Calculated properties

Compound; Symmetry; System; Method; Remark; Result
*SiHCl3 → *SiCl3 + *H on the Si/Ti-terminated Ti5Si3(0001) facet; -; -; r2SCAN+rVV10//rev-vdW-DF2; "the same calculation in rev-vdW-DF2 missed its lab check; run without spin, with rev-vdW-DF2's change with spin added; the program warned about an electronic state; it probably has a faster way to split"; "intrinsic activation energy of the surface step, from the adsorbed reactant 0.30 eV; TS energy vs. gas-phase reactant -2.38 eV"
vanadium nitride; P-6m2, #187; diffusion of interstitial chlorine, Cl on the N site with that atom kicked out in the ground state, at the highest saddle point for 3D diffusion, where Cl has 3 N and 4 V neighbors; r²SCAN; rough, from a coarse k-mesh; relaxation volume ΔV_rel 20.0 Å3
reaction Ru(C2H5)Cp(CO)2* → Ru(C2H5)Cp(CO)* + CO* on Ru(10-15) precovered with 8.9 O per nm²; -; A = 1.69 nm²; RPBE//rev-vdW-DF2; "the layer rearranges into a higher form than its reference, and a lower one may exist; the layer has a lower arrangement that the search missed; the barrier may be too high, as the path starts above the reactants' lowest state; the search may have missed a lower arrangement of the layer"; intrinsic activation energy of the surface step, from the adsorbed reactant 0.62 eV
amorphous InGaZnO4 (cooled at 3 K/ps); -; "In atom (bonded to 5 O; 2.55 Å from the defect) at interstitial H (charge -1; as a hydroxyl; nearest metals Ga at 2.4 Å, Zn at 2.4 Å, In at 2.5 Å, In at 2.8 Å and Ga at 3.3 Å)"; r²SCAN; "such values missed their lab check, which had only other elements; a learned potential made the glass; it may ionize in a larger cell; metals trap two of the electrons, and in HSE06 such forms are almost never as stable as charge +1; includes a lasting rearrangement of the glass"; "quadrupole coupling constant C_Q of ¹¹⁵In -195 MHz; quadrupolar asymmetry 0.50"
molybdenum phosphide; P-6m2, #187; gold diffusing by the vacancy mechanism, occupying the P lattice site, associated with a missing P atom; optB86b-vdW on r2SCAN geometries; "not checked against measurements; activation energies built on it missed their lab check"; "migration barrier within the (001) plane 1.74 eV; upper bound on the migration barrier for three-dimensional diffusion 4.10 eV; maximum saddle-point energy of the dopant-moving jumps, with the lowest dopant–vacancy pair as zero 1.69 eV"
alpha-aluminum oxide; -; point defect Mo_i, charge +2, spin 1, about S6 symmetry, nucleus: Mo with 6 O at 2.07 Å and 2 Al at 2.30 Å, part of the defect and with the most spin; PBEsol on HSE06 geometries; "transition-metal guests' couplings missed their lab check; the orbital term is left out, and may be large"; "isotropic ⁹⁵Mo hyperfine coupling a 72.7 MHz; molybdenum-95 axial hyperfine coupling b (A∥ = a + 2b) 11.7 MHz"
otherwise clean Si0.25Ge0.75(001)-2×1; -; "band of the bend of SiH bonded to two Ge and Si (the lower in wavenumber of 2 such; one mode per cell) at the reacting site before the step H* + H* → H2(g) (at neighbouring atoms of two dimers in one row (Si-H and Si-H)), 2.5 nm² cell"; r2SCAN+rVV10; -; "ω_harm 571 cm-1; ω_harm (D in place of H) 422 cm-1"
wurtzite beryllium oxide; P63mc, #186; nearest-neighbor Li_Be–H_i pair, q = 0; r²SCAN; "such values missed their lab check, which had only other elements; functionals differ on Be's initial-state shifts"; "Be 1s XPS binding energy shift from the pristine host (initial-state approximation, one atom 2.6 Å away from the defect center) -0.18 eV; initial-state Be 1s core-level binding energy shift relative to pristine bulk for an atom 2.7 Å from the defect center (3rd highest value among 3 inequivalent site types at that distance) -0.27 eV; initial-state Be 1s core-level binding energy shift relative to the pristine crystal for an atom 2.7 Å from the defect center (2nd highest value among 3 inequivalent site types at that distance) 0.01 eV; initial-state Be 1s core-level binding-energy shift relative to the perfect crystal (single atom 2.7 Å from the defect center, highest value among 3 inequivalent sites at that distance) 0.26 eV; initial-state Be 1s core-level binding energy shift relative to pristine bulk for an atom 2.8 Å from the defect center (3rd highest value among 3 inequivalent site types at that distance) -0.27 eV; initial-state Be 1s BE shift vs. pristine bulk (2-atom average, 2.8 Å from defect center, 2nd highest value of 3 site types there) -0.08 eV"
the gas-phase dissociative electron attachment e⁻ + SbMe2Ph → SbMePh⁻ + CH3; -; -; PBE0-D3(BJ)//ωB97X-D3(BJ); not checked against measurements; thermodynamic energy threshold E_thr at 0 K 1.19 eV
adsorbate-free Mo(110); -; "band of the bend of SiH bonded to four Mo (the higher in wavenumber of 2 such; one mode per cell) at the reacting site before the step SiH2* → SiH* + H* (earlier: SiH4 dissociates at its bond to H, then the fragment gives H to the face), simulation cell of 1.1 nm²"; r2SCAN+rVV10; not checked against measurements; IR intensity per cell with the field normal to the surface 2.5 km/mol
SiH2CH3 adsorbed on Si-terminated IrSi(011) (axes b < a < c) precovered with 8.9 Cl per nm²; -; A = 1.57 nm²; RPBE//rev-vdW-DF2; the same calculation in rev-vdW-DF2 missed its lab check on clean surfaces; "E_form (ref. CH4(g), SiH4(g), H2(g)) 0.47 eV; coverage-induced change in adsorption energy from the clean surface (positive if weaker) 1.05 eV"
BP–MoSSe bilayer in AbA Ba stacking, with BP on the S face of MoSSe (Se-Mo-S from the bottom); -; site letters run upward, cations lowercase and anions uppercase, layers constrained to equal in-plane lattice constants; r2SCAN+rVV10; not checked against measurements; "valence band maximum at the K point with respect to the top-surface vacuum level -5.359 eV; fraction of the VBM probability density in layer 1 from the bottom 1 %; fraction of the VBM probability density in layer 2 from the bottom 99 %; K-point conduction-band minimum (CBM) measured from the upper-surface vacuum level -4.360 eV; contribution of layer 1 from the bottom to the conduction band minimum 100 %; contribution of layer 2 from the bottom to the conduction band minimum 0.00 %"
diffusion of the pair of substitutional P and a vacancy on Si sites along the (113) twin boundary in C54 TiSi2; -; conventional cell with a the shortest and c the longest edge; RPBE; not checked against measurements; ΔE_seg (reference: same defect in bulk TiSi2, negative = segregation favored) -1.66 eV
single hydrogen atom at an oxygen vacancy site in amorphous In-Ga-Sn oxide, cation ratio In:Ga:Sn = 4:1:1; -; In–H–In bridge in charge state -1, bonds of 1.84 and 2.13 Å, min. H···O separation 2.65 Å; r²SCAN; "a learned potential made the glass; this method's wavenumbers just missed their lab check"; "highest harmonic vibrational frequency of H 1426 cm-1; net charge on H by Bader partitioning -0.46 e"
titanium monosilicide; Pnma, #62; cleavage along the (100) plane, FeB-type structure, b < c < a setting, cleaved across a 0.96 Å interplanar gap, Ti-terminated on both faces; r²SCAN; r2SCAN probably overstates the clean faces' magnetism; "normal traction Tn at rigid opening δ = 1.05 Å 27.4 GPa; normal traction Tn at rigid opening δ = 1.4 Å 21.1 GPa; normal traction Tn at rigid opening δ = 1.9 Å 11.3 GPa; normal traction Tn at rigid opening δ = 2.6 Å 5.62 GPa; normal traction Tn at rigid opening δ = 3.6 Å 2.02 GPa"
Lu2Au2In; P4/mbm, #127; -; PBEsol; "not checked against measurements; the lattice has imaginary phonons at 295 K in one or more functionals"; "combined area of the spin-up and spin-down Fermi surfaces 19.2 Å⁻²; mean Fermi velocity vF 5.90 ×10⁵ m/s; DOS at EF 0.516 states/(eV atom)"
[Bi(NH2OH)(H2O)7]^3+ + NH2OH <=> [Bi(NH2OH)2(H2O)6]^3+ + H2O (aqueous); -; ligand, in any protonation state: hydroxylamine; ωB97M-V/SMD//B3LYP-D4 with 12 explicit outer waters plus a DLPNO-CCSD(T) correction found without them; "the same calculation in ωB97M-V/SMD missed its lab check; the method's mean absolute error on like measurements is 2.3 log units"; log K for binding at 25 °C 3.3
gallium nitride; -; nearest-neighbor Sn_Ga–H_i pair, charge +1, spin 1/2, about Cs symmetry, nucleus: Ga with 4 N at 1.93 to 1.95 Å, 3.27 Å from the atom with the most spin, mean of 2 alike; r2SCAN on HSE06 geometries; this charge is never the stable one; "⁶⁹Ga quadrupole coupling constant 8.45 MHz; integrated spin magnetization in the atom's Voronoi volume 0.007 electrons"
gaseous PtOCl; -; name: chlorooxoplatinum; binary-encounter-Bethe (BEB) theory on Hartree-Fock orbitals with an ωB97M-V threshold; "not checked against measurements; its ionization threshold is unsure; Hartree-Fock's electronic state differs from DFT's, so it's rougher; a ground state's spin is unsure; spin-contaminated"; "electron collisional ionisation rate coefficient in a Maxwellian plasma with kT_e = 2 eV 1.3e-16 m³/s; electron collisional ionisation rate coefficient in a Maxwellian plasma with kT_e = 3 eV 1.3e-15 m³/s; electron collisional ionisation rate coefficient in a Maxwellian plasma with kT_e = 5 eV 9.8e-15 m³/s"
single W atom adsorbed on Nb(100); -; -; transition-state theory on PBEsol with r2SCAN+rVV10's prefactor; the same calculation in r2SCAN+rVV10 missed its lab check on barriers; "single-path hopping rate in the most favourable direction at 25 °C 8.9e-12 s⁻¹; single-path hopping rate in the most favourable direction at 100 °C 4.8e-07 s⁻¹; single-path hopping rate in the most favourable direction at 250 °C 0.12 s⁻¹; single-path hopping rate in the most favourable direction at 400 °C 120 s⁻¹"
transition state for gas-phase oxidative addition of PH3 to Ni(CO)3 to give NiH(PH2)(CO)3; -; reaction step 2 of 2 on the singlet potential energy surface; ωB97X-D3(BJ); -; "imaginary frequency ν‡ (absolute value) 507 cm-1; additional inter-reactant C–P bond distance 3.03 Å; Mayer bond order (MBO) of the additional C–P bond linking the reactants 0.12; additional inter-reactant C–H bond distance 2.02 Å; Mayer bond order (MBO) of the additional C–H bond linking the reactants 0.12; Hirshfeld charge of the first reactant fragment 0.20 e"
amorphous In-Ga-Zn oxide (In:Ga:Zn = 1:4:1); -; "Ga atom (bonded to 4 O; 3.48 Å from the defect) at interstitial H (charge +1; as a hydroxyl; nearest metals Ga at 2.4 Å, Zn at 2.5 Å, Ga at 3.1 Å, Ga at 3.2 Å and Ga at 3.3 Å)"; HSE06 on r2SCAN geometries; "such values missed their lab check; a learned potential made the glass; includes a lasting rearrangement of the glass"; ⁷¹Ga quadrupolar coupling constant C_Q 23.2 MHz
hafnium silicate; I41/amd, #141; point defect Co_Hf, charge 0, spin 5/2, about Cs symmetry, nucleus: O with 1 Si at 1.63 Å, 1 Co at 2.08 Å and 1 Hf at 2.25 Å, 2.08 Å from the atom with the most spin, mean of 2 alike; HSE06; -; "smallest-magnitude principal value of the ¹⁷O hyperfine tensor -13.2 MHz; intermediate-magnitude principal value of the ¹⁷O hyperfine tensor -15.1 MHz; ¹⁷O A-tensor eigenvalue of largest magnitude -21.9 MHz; core-polarisation term of the isotropic ¹⁷O HFCC 2.60 MHz"
step Ir(acac)3* → Ir(CH3C(O)CC(CH3)O)(acac)2* + H* on the (211) face of iridium precovered by 5.5 CO adsorbates per nm²; -; 1.82 nm² cell, acac: acetylacetonate; RPBE//rev-vdW-DF2; the reactant is unbound in this method, so this means little; intrinsic activation energy of the surface step, from the adsorbed reactant 1.07 eV